First-principles data

In0.8125Ga0.1875As0.9375Sb0.0625/In0.3125Al0.6875As0.75Sb0.25 on InAs(001) by HSE06 with spin–orbit coupling => Ec(In₀.₃₁₂₅Al₀.₆₈₇₅As₀.₇₅Sb₀.₂₅) - Ec(In₀.₈₁₂₅Ga₀.₁₈₇₅As₀.₉₃₇₅Sb₀.₀₆₂₅) 0.892 eV, Ev(In₀.₈₁₂₅Ga₀.₁₈₇₅As₀.₉₃₇₅Sb₀.₀₆₂₅) - Ev(In₀.₃₁₂₅Al₀.₆₈₇₅As₀.₇₅Sb₀.₂₅) 0.042 eV, calculated energy gap of In₀.₈₁₂₅Ga₀.₁₈₇₅As₀.₉₃₇₅Sb₀.₀₆₂₅ 0.217 eV, calculated energy gap of In₀.₃₁₂₅Al₀.₆₈₇₅As₀.₇₅Sb₀.₂₅ 1.152 eV
Al₀.₆₂₅Ga₀.₃₇₅As₀.₁₂₅Sb₀.₈₇₅/GaSb interface, pseudomorphic on GaSb(001) by HSE06 with spin–orbit coupling => Ec(GaSb) - Ec(Al₀.₆₂₅Ga₀.₃₇₅As₀.₁₂₅Sb₀.₈₇₅) -0.414 eV, Ev(Al₀.₆₂₅Ga₀.₃₇₅As₀.₁₂₅Sb₀.₈₇₅) - Ev(GaSb) -0.321 eV, calculated energy gap of Al₀.₆₂₅Ga₀.₃₇₅As₀.₁₂₅Sb₀.₈₇₅ 1.325 eV, calculated energy gap of GaSb 0.589 eV
β-Al₀.₅Ga₁.₅O₃/β-AlIn₀.₂₅Ga₀.₇₅O₃ interface, pseudomorphic on β-AlGaO₃(001) by a dielectric-dependent hybrid with spin–orbit coupling => Ec(β-AlIn₀.₂₅Ga₀.₇₅O₃) - Ec(β-Al₀.₅Ga₁.₅O₃) 0.070 eV, calculated energy gap of β-Al₀.₅Ga₁.₅O₃ 5.659 eV, calculated energy gap of β-AlIn₀.₂₅Ga₀.₇₅O₃ 5.842 eV
InP/In0.6875Ga0.3125As0.6875P0.3125 on InAs(001) by HSE06 with spin–orbit coupling => Ec(In₀.₆₈₇₅Ga₀.₃₁₂₅As₀.₆₈₇₅P₀.₃₁₂₅) - Ec(InP) -0.318 eV, Ev(InP) - Ev(In₀.₆₈₇₅Ga₀.₃₁₂₅As₀.₆₈₇₅P₀.₃₁₂₅) -0.285 eV, calculated energy gap of InP 1.008 eV, calculated energy gap of In₀.₆₈₇₅Ga₀.₃₁₂₅As₀.₆₈₇₅P₀.₃₁₂₅ 0.405 eV
Zn0.75Cd0.25Se0.4375Te0.5625/InP on InP(110) by HSE06 with spin–orbit coupling (remark: this method failed a lab check: barrier for electrons) => Ec(InP) - Ec(Zn₀.₇₅Cd₀.₂₅Se₀.₄₃₇₅Te₀.₅₆₂₅) -0.474 eV
GaAs₀.₉₃₇₅P₀.₀₆₂₅/Ge interface, pseudomorphic on GaAs(110) by HSE06 with spin–orbit coupling (remark: this method failed a lab check: barrier for electrons) => Ec(Ge) - Ec(GaAs₀.₉₃₇₅P₀.₀₆₂₅) -0.034 eV
BaTiO3/SrSnO3 on PrScO3(001) by a dielectric-dependent hybrid with spin–orbit coupling (remark: this method failed a lab check: barrier for electrons) => Ec(SrSnO₃) - Ec(BaTiO₃) 0.203 eV
Al0.875Ga0.125As/In0.375Ga0.625P on GaAs(001) by HSE06 with spin–orbit coupling => Ec(In₀.₃₇₅Ga₀.₆₂₅P) - Ec(Al₀.₈₇₅Ga₀.₁₂₅As) 0.042 eV, Ev(Al₀.₈₇₅Ga₀.₁₂₅As) - Ev(In₀.₃₇₅Ga₀.₆₂₅P) -0.056 eV, calculated energy gap of Al₀.₈₇₅Ga₀.₁₂₅As 1.965 eV, calculated energy gap of In₀.₃₇₅Ga₀.₆₂₅P 1.951 eV